{"compound": "LaIr2B2C", "space_group": "I4/mmm", "system": "r2SCAN structure", "method": "HSE06", "mean Fermi velocity [×10⁵ m/s]": 6.82}
{"compound": "Li2AgPb", "space_group": "F-43m", "system": "at the r2SCAN equilibrium geometry", "method": "r2SCAN", "mean Fermi velocity [×10⁵ m/s]": 10.7}
{"compound": "CaCu5-type YCu5", "system": "at the r2SCAN equilibrium geometry", "method": "r2SCAN", "mean Fermi velocity [×10⁵ m/s]": 7.13}
{"compound": "Mo2BC", "space_group": "Cmcm", "system": "at the r2SCAN equilibrium geometry, lattice constants ordered c < a < b", "method": "HSE06", "remark": "the lattice has imaginary phonons at 295 K in one or more functionals", "mean Fermi velocity [×10⁵ m/s]": 6.50}
{"compound": "LaRhSi3", "space_group": "I4mm", "system": "at the r2SCAN equilibrium geometry", "method": "r2SCAN", "mean Fermi velocity [×10⁵ m/s]": 6.30}
{"compound": "SnP", "space_group": "I4mm", "system": "r2SCAN structure", "method": "r2SCAN", "mean Fermi velocity [×10⁵ m/s]": 14.1}
{"compound": "hexagonal MoP", "system": "at the r2SCAN equilibrium geometry", "method": "HSE06", "mean Fermi velocity [×10⁵ m/s]": 8.21}
{"compound": "Ba5Sn3", "space_group": "I4/mcm", "system": "at the r2SCAN equilibrium geometry", "method": "r2SCAN with spin–orbit coupling", "remark": "its Fermi surface is small, so slight doping could change this greatly", "mean Fermi velocity [×10⁵ m/s]": 2.55}